First-principles data

amorphous HfO2 covered by RhTi
functional: DFT (r2SCAN)
remark: a learned potential made the glass; this method failed a lab check: effective work function on HfO₂
Φm,eff: 3.80 eV

TaN (10-10) [P-6m2] on a ZrO2 (110) [Fm-3m] substrate, fit 2
functional: r2SCAN+rVV10 with HSE06 band edges
remark: this method failed a lab check: a barrier's change between two metals on one substrate
n-type barrier height: 1.54 eV
p-type barrier height: 3.45 eV

Al7Cu16Zr6 (space group #225)
functional: DFT (r2SCAN)
net magnetic moment μ: 0.00 Bohr magnetons per atom

Pm-3m KZnF3(110) on R-3m RbTmS2(10-14)
functional: r2SCAN+rVV10
work of separation: 0.664 J m-2
d_min (film–substrate): 2.19 angstrom
interface dipole Δ: -0.141 eV

Ta3SiN4 (space group #221)
functional: DFT (r2SCAN)
cell volume per atom: 10.6 Å^3/atom

CaTe (100) [Fm-3m]/Te2SO7 (010) [Pmn21] junction
functional: r2SCAN+rVV10
work of separation: 0.292 J m-2
d_min (film–substrate): 2.38 angstrom
interface dipole Δ: 0.0869 eV

Ag (100) [Fm-3m] on a Cu2SiSe3 (010) [Cc] substrate
functional: r2SCAN+rVV10 with HSE06 band edges
remark: this method failed a lab check: a barrier's change between two metals on one substrate
n-type barrier height: 0.736 eV
p-type barrier height: 0.677 eV

P42/mnm MgF2(101) on R3m InSe(0001)
functional: r2SCAN+rVV10 with HSE06 band edges
valence-band edge of MgF2 above that of InSe: -4.66 eV
conduction-band edge of MgF2 above that of InSe: 3.85 eV